DFT results

A Zn atom (bonded to 4 O; 3.09 Å from the defect) at an O vacancy holding two H (charge 0; as two H on metals; the missing O was bonded to 4 Zn; nearest metals Zn at 1.7 Å, Zn at 2.0 Å, Zn at 2.1 Å, Zn at 2.6 Å and In at 3.1 Å) in amorphous indium-zinc oxide (1:5 In:Zn) was studied in r2SCAN (remark: such values missed their lab check; a learned potential made the glass), where its QCC C_Q for Zn-67 equals 18.1 MHz and its asymmetry ηQ of the quadrupole coupling tensor equals 0.28.
Within r2SCAN, a Zn atom (bonded to 4 O; 3.57 Å from the defect) at an O vacancy with one H 2.2 Å away (charge -1; as H on metal; the missing O was bonded to 2 Ga and 2 Zn; the metals nearest to the vacant site are Ga at 1.4 Å, Ga at 1.6 Å, Zn at 2.1 Å, Zn at 2.6 Å and Zn at 2.7 Å) in amorphous gallium-zinc oxide (1:1 Ga:Zn) (remark: such values missed their lab check; a learned potential made the glass; metals trap two of the electrons) is found to have a QCC C_Q for Zn-67 of -13.0 MHz and an asymmetry ηQ of the quadrupole coupling tensor of 0.61.
A Zn atom (bonded to 4 O at 1.93 to 2.14 Å) in amorphous Ga-Zn oxide (Ga:Zn = 1:5) (defect-free, quenched sample 5) was studied in HSE06 on r2SCAN geometries (remark: such values missed their lab check; a learned potential made the glass), where its QCC C_Q for Zn-67 equals 22.0 MHz.
Within LAK on r2SCAN geometries, a Zn atom (bonded to 4 O; 1.98 Å from the defect) at an O vacancy (charge +2; the missing O was bonded to 1 In and 3 Zn; nearest metals Zn at 2.0 Å, Zn at 2.5 Å, In at 2.5 Å, Zn at 2.9 Å and Zn at 3.2 Å) in amorphous InGaZnO4 of low density (4.75 g/cm³) (remark: such values missed their lab check; a learned potential made the glass; the sign means little, as η is near 1) is found to have a QCC C_Q for Zn-67 of -11.5 MHz.
A Zn atom (bonded to 5 O; 3.94 Å from the defect) at an O vacancy holding one H (charge -1; as H on metal; the missing O was bonded to 2 Ga and 1 Zn; nearest metals Ga at 1.6 Å, Zn at 1.7 Å, Ga at 1.9 Å, Ga at 2.9 Å and Zn at 3.4 Å) in amorphous In-Ga-Zn oxide (In:Ga:Zn = 1:3:2) was studied in LAK on r2SCAN geometries (remark: such values missed their lab check; a learned potential made the glass; it may ionize in a larger cell; metals trap two of the electrons, and in HSE06 such forms are almost never as stable as charge +1), where its QCC C_Q for Zn-67 equals -13.8 MHz.
A Zn atom (bonded to 4 O at 1.90 to 2.16 Å) in non-crystalline In–Ga–Zn oxide with [In]:[Ga]:[Zn] = 1:4:1 (defect-free, quenched sample 8) was studied in HSE06 on r2SCAN geometries (remark: such values missed their lab check; a learned potential made the glass), where its QCC C_Q for Zn-67 equals -28.4 MHz.
Within LAK on r2SCAN geometries, a Zn atom (bonded to 4 O; 3.54 Å from the defect) at interstitial H (charge +1; as a hydroxyl; nearest metals Zn at 2.5 Å, Zn at 2.6 Å, In at 2.8 Å, In at 2.8 Å and In at 3.2 Å) in non-crystalline In–Ga–Zn oxide with [In]:[Ga]:[Zn] = 2:1:2 (remark: such values missed their lab check; a learned potential made the glass; includes a lasting rearrangement of the glass) is found to have a QCC C_Q for Zn-67 of 21.9 MHz.
A Zn atom (bonded to 4 O; 3.11 Å from the defect) at interstitial H (charge +1; as a hydroxyl; nearest metals In at 2.5 Å, In at 2.7 Å, In at 2.8 Å, Zn at 2.9 Å and Zn at 3.1 Å) in non-crystalline In–Ga–Zn oxide with [In]:[Ga]:[Zn] = 2:1:3 was studied in HSE06 on r2SCAN geometries (remark: such values missed their lab check; a learned potential made the glass), where its QCC C_Q for Zn-67 equals 17.7 MHz.
A Zn atom (bonded to 4 O; 3.80 Å from the defect) at an O vacancy holding one H (charge -1; as H on metal; the missing O was bonded to 2 In, 1 Ga and 1 Zn; nearest metals Ga at 2.1 Å, In at 2.1 Å, Zn at 2.5 Å, In at 2.5 Å and In at 3.6 Å) in non-crystalline In–Ga–Zn oxide with [In]:[Ga]:[Zn] = 3:2:1 was studied in HSE06 on r2SCAN geometries (remark: such values missed their lab check; a learned potential made the glass; metals trap two of the electrons, and in HSE06 such forms are almost never as stable as charge +1; includes a lasting rearrangement of the glass), where its QCC C_Q for Zn-67 equals 36.1 MHz.
A Zn atom (bonded to 4 O; 3.60 Å from the defect) at interstitial H (charge -1; as H on metal; nearest metals Ga at 1.7 Å, Zn at 1.7 Å, Ga at 2.6 Å, Zn at 2.9 Å and Zn at 3.3 Å) in amorphous gallium-zinc oxide (1:2 Ga:Zn) was studied in r2SCAN (remark: such values missed their lab check; a learned potential made the glass; usually not the lowest form at this charge), where its QCC C_Q for Zn-67 equals -19.9 MHz and its asymmetry ηQ of the quadrupole coupling tensor equals 0.81.
Within r2SCAN, a Zn atom (bonded to 4 O; 3.79 Å from the defect) at an O vacancy holding one H (charge -1; as H on metal; the missing O was bonded to 1 In, 1 Ga and 2 Zn; nearest metals Ga at 1.5 Å, Zn at 1.9 Å, In at 2.0 Å, Zn at 2.7 Å and Zn at 2.8 Å) in non-crystalline In–Ga–Zn oxide with [In]:[Ga]:[Zn] = 5:1:6 (remark: such values missed their lab check; a learned potential made the glass; it may ionize in a larger cell; metals trap two of the electrons, and in HSE06 such forms are almost never as stable as charge +1) is found to have a QCC C_Q for Zn-67 of 19.6 MHz and an asymmetry ηQ of the quadrupole coupling tensor of 0.57.
A Zn atom (bonded to 4 O; 3.00 Å from the defect) at an O vacancy (charge +2; the missing O was bonded to 2 In and 2 Zn; nearest metals In at 2.1 Å, Zn at 2.4 Å, In at 2.6 Å, Zn at 2.8 Å and Zn at 2.8 Å) in non-crystalline In–Ga–Zn oxide with [In]:[Ga]:[Zn] = 5:1:3 was studied in HSE06 on r2SCAN geometries (remark: such values missed their lab check; a learned potential made the glass; includes a lasting rearrangement of the glass), where its QCC C_Q for Zn-67 equals -21.7 MHz.
Within r2SCAN, a Zn atom (bonded to 5 O; to 4 O without the defect; 3.40 Å from the defect) at an O vacancy (charge +2; the missing O was bonded to 2 In and 2 Zn; nearest metals In at 2.2 Å, Zn at 2.2 Å, In at 2.3 Å, Zn at 2.8 Å and Zn at 3.4 Å) in amorphous indium-zinc oxide (1:2 In:Zn) (remark: such values missed their lab check; a learned potential made the glass) is found to have a QCC C_Q for Zn-67 of 31.4 MHz and an asymmetry ηQ of the quadrupole coupling tensor of 0.52.
Within HSE06 on r2SCAN geometries, a Zn atom (bonded to 5 O; 2.81 Å from the defect) at interstitial H (charge -1; as a hydroxyl; nearest metals Zn at 2.4 Å, In at 2.5 Å, Zn at 2.8 Å, Zn at 2.8 Å and Zn at 2.9 Å) in amorphous indium-zinc oxide (2:1 In:Zn) (remark: such values missed their lab check; a learned potential made the glass; it may ionize in a larger cell; metals trap two of the electrons, and in HSE06 such forms are almost never as stable as charge +1; includes a lasting rearrangement of the glass) is found to have a QCC C_Q for Zn-67 of -23.5 MHz.
A Zn atom (bonded to 4 O at 1.90 to 2.04 Å) in non-crystalline In–Ga–Zn oxide with [In]:[Ga]:[Zn] = 1:2:1 (defect-free, quenched sample 6) was studied in HSE06 on r2SCAN geometries (remark: such values missed their lab check; a learned potential made the glass), where its QCC C_Q for Zn-67 equals 25.0 MHz.
Within HSE06 on r2SCAN geometries, a Zn atom (bonded to 6 O; to 4 O without the defect; 3.74 Å from the defect) at an O vacancy with one H 3.2 Å away (charge -1; as H on metal; the missing O was bonded to 4 Zn; the metals nearest to the vacant site are Zn at 1.5 Å, Zn at 1.6 Å, Zn at 2.0 Å, Zn at 2.7 Å and Zn at 3.2 Å) in amorphous indium-zinc oxide (1:3 In:Zn) (remark: such values missed their lab check; a learned potential made the glass; it may ionize in a larger cell; metals trap two of the electrons, and in HSE06 such forms are almost never as stable as charge +1) is found to have a QCC C_Q for Zn-67 of -4.4 MHz.
A Zn atom (bonded to 4 O; 3.98 Å from the defect) at an O vacancy holding one H (charge +1; as H on metal; the missing O was bonded to 2 Ga and 1 Zn; nearest metals Ga at 1.7 Å, Zn at 1.8 Å, Ga at 3.0 Å, Zn at 3.3 Å and Ga at 3.5 Å) in amorphous gallium-zinc oxide (2:1 Ga:Zn) was studied in r2SCAN (remark: such values missed their lab check; a learned potential made the glass), where its QCC C_Q for Zn-67 equals 15.6 MHz and its asymmetry ηQ of the quadrupole coupling tensor equals 0.40.
A Zn atom (bonded to 4 O; 3.78 Å from the defect) at an O vacancy with one H 3.1 Å away (charge -1; as H on metal; the missing O was bonded to 1 In, 1 Ga and 2 Zn; the metals nearest to the vacant site are In at 1.7 Å, In at 2.1 Å, Zn at 2.2 Å, Ga at 2.7 Å and Zn at 3.2 Å) in non-crystalline In–Ga–Zn oxide with [In]:[Ga]:[Zn] = 1:1:2 was studied in HSE06 on r2SCAN geometries (remark: such values missed their lab check; a learned potential made the glass; metals trap two of the electrons, and in HSE06 such forms are almost never as stable as charge +1; includes a lasting rearrangement of the glass), where its QCC C_Q for Zn-67 equals -25.5 MHz.
Within LAK on r2SCAN geometries, a Zn atom (bonded to 4 O; 3.79 Å from the defect) at an O vacancy holding one H (charge +1; as H on metal; the missing O was bonded to 1 In, 1 Ga and 2 Zn; nearest metals Zn at 1.9 Å, Zn at 2.0 Å, Ga at 2.4 Å, In at 2.4 Å and Zn at 2.9 Å) in amorphous In-Ga-Zn oxide (In:Ga:Zn = 1:3:6) (remark: such values missed their lab check; a learned potential made the glass) is found to have a QCC C_Q for Zn-67 of 24.3 MHz.
A Zn atom (bonded to 4 O at 1.93 to 2.06 Å) in amorphous indium-zinc oxide (1:1 In:Zn) (defect-free, quenched sample 6) was studied in HSE06 on r2SCAN geometries (remark: such values missed their lab check; a learned potential made the glass), where its QCC C_Q for Zn-67 equals 17.9 MHz.
A Zn atom (bonded to 4 O and 1 H; to 4 O without the defect; 1.70 Å from the defect) at an O vacancy with one H 4.2 Å away (charge -1; as H on metal; the missing O was bonded to 4 Zn; the metals nearest to the vacant site are Zn at 1.5 Å, Zn at 1.7 Å, In at 2.1 Å, Zn at 2.7 Å and Zn at 3.3 Å) in non-crystalline In–Ga–Zn oxide with [In]:[Ga]:[Zn] = 1:1:4 was studied in LAK on r2SCAN geometries (remark: such values missed their lab check; a learned potential made the glass; it may ionize in a larger cell; metals trap two of the electrons, and in HSE06 such forms are almost never as stable as charge +1), where its QCC C_Q for Zn-67 equals 8.7 MHz.
Within LAK on r2SCAN geometries, a Zn atom (bonded to 4 O and 1 H; to 4 O without the defect; 2.06 Å from the defect) at interstitial H (charge -1; as H on metal; nearest metals Ga at 1.5 Å, Zn at 2.1 Å, Ga at 2.5 Å, Ga at 2.8 Å and Ga at 2.9 Å) in amorphous gallium-zinc oxide (5:1 Ga:Zn) (remark: such values missed their lab check; a learned potential made the glass; usually not the lowest form at this charge) is found to have a QCC C_Q for Zn-67 of 21.3 MHz.
Within HSE06 on r2SCAN geometries, a Zn atom (bonded to 4 O; to 3 O without the defect; 3.31 Å from the defect) at an O vacancy (charge +2; the missing O was bonded to 3 In; nearest metals In at 2.4 Å, In at 2.5 Å, In at 3.0 Å, Zn at 3.1 Å and In at 3.2 Å) in amorphous In-Ga-Zn oxide (In:Ga:Zn = 3:1:1) (remark: such values missed their lab check; a learned potential made the glass) is found to have a QCC C_Q for Zn-67 of 33.0 MHz.